Calculated properties

Formula	Space group	System	Theory	Remark	Result
3C-SiC(001)-2×1 with H on all other surface sites	-	reaction NH2* → NH* + H* (decomposition of an adsorbed fragment; the group's H moves to a surface Si atom that is bonded to its site) at the two atoms of one dimer (Si-NH2 and bare Si), 1.52 nm² cell	RPBE//r²SCAN+rVV10	r2SCAN+rVV10 missed its lab check on barriers; the reference surface relaxed to a lower form	activation barrier 2.35 eV
Ru	P63/mmc	complex of an interstitial C atom and a substitutional S_Ru defect, 96-site supercell, 3.68 Å apart, sharing no host neighbours, C beside 6 Ru	r2SCAN	-	displacement of S off the lattice site 0.51 Å
monocation [VO2(C2H5NO2)2(H2O)]⁺ in water solution	-	trigonal bipyramidal, singlet, ligand bound by 2 carboxyl O, protonated at amine N ×2; ligand, in any protonation state: glycinate	B3LYP-D4/C-PCM with no outer waters	-	highest harmonic wavenumber 3783 cm-1
layered hexagonal (held flat) GaN with Sr on 4.17% of the cation sites and Si on 4.17% of the cation sites	-	stress-free, one quasi-random Ga44Sr2Si2N48 cell	PBEsol	not checked against measurements	energy relative to the wurtzite phase 458.6 meV per formula unit
gaseous WO2I	-	name: iododioxotungsten	binary-encounter-Bethe (BEB) theory on G0W0 levels//ωB97X-D3(BJ)	not checked against measurements	peak total electron-impact ionization cross section 12.5 Å²; electron energy at the peak of the ionization cross section 73 eV
an N vacancy with added Cl near the interface of Si3N4 on the polar faces of Al0.25Ga0.75N	-	1.2 Å into the amorphous Si3N4 from interface 1, the metal face, (0001), of Al0.25Ga0.75N against Si3N4	r2SCAN	one site in one model; a metastable level in HSE06; the same calculation in HSE06 missed its lab check	transition level above valence band of Al0.25Ga0.75N (+2/+1) 2.88 eV
the reaction Ti(C6H6)2(g) + 18 H2(g) → Ti(s) + 12 CH4(g)	-	-	optB88-vdW//rev-vdW-DF2	this method missed its lab check, putting depositions too far uphill	electronic reaction energy -12.52 eV; reaction free energy with each gas at 1 bar (200 °C) -6.50 eV; reaction free energy with each gas at 1 bar (300 °C) -5.82 eV; reaction free energy with each gas at 1 bar (400 °C) -5.08 eV
amorphous AlN	-	reaction Al-N + CH3OH → Al-OCH3 + H-N of one molecule with one Al-N bond, at one 1.92 Å bond picked as typical, with the attacked Al bonded to 4 N, and the leaving N to 4 Al at angles of 102°, 106° and 124° to the bond	r²SCAN+rVV10	this method missed its lab check on reaction energies; a learned potential made the glass; other bonds change too; the search is unsure in glasses with a metal; the molecule falls apart with no barrier; the attacked bond doesn't fully break	free energy of reaction (each gas at 1 bar, 25 °C) 5.32 eV; free energy of reaction (each gas at 1 bar, 400 °C) 6.13 eV; free energy of reaction (each gas at 1 bar, 900 °C) 7.17 eV